First-principles data

| Formula | Space group | Case | Method | Remark | Result |
|---|---|---|---|---|---|
| MgCoPb | P4/nmm, tetragonal | - | vdW-DF2 | - | bulk modulus B_0 51 GPa |
| Mg2ZnHg3O6 | C2/m | - | PBEsol | - | effective mass of electrons 0.43 mₑ |
| Sc4PtCo2Ga | R-3m | - | TM | doubtful: it includes the strain energy of another functional's geometry | E_f -0.62 eV per atom |
| Fe2Co4Si3Ge | Pmm2, orthorhombic | +2% strain along the [001] axis, no transverse cell relaxation | r2SCAN | - | electronic DOS in a window of about ±0.2 eV centered on the Fermi energy 0.599 states/eV per atom; near-E_F spin polarization -28.60 %; maximum local spin moment 2.595 Bohr magnetons |
| δ-Sb2Te | - | +3% strain along the [11-20] axis, no transverse cell relaxation | r2SCAN | - | electronic DOS in a window of about ±0.2 eV centered on the Fermi energy 0.065 states/eV per atom |
| BaZrN2 | R-3m | +1.6% biaxial strain in the (10-10) plane, other dimensions held | r2SCAN | - | mean nearest-neighbour distance 2.428 Å; minimum distance from N to its nearest neighbors 2.295 Å; maximum first-shell bond length around nitrogen 2.321 Å |
| LaHI2 | R3m, rhombohedral | - | HSE06+D3(BJ) | doubtful: it includes the strain energy of another functional's geometry | E_f -1.74 eV per atom |
| ZrIr2Au | P4/mmm, tetragonal | - | LAK | - | electronic DOS in a window of about ±0.2 eV centered on the Fermi energy 0.769 states/eV per atom; Fermi velocity averaged over the Fermi surface 3.254 10⁵ m/s |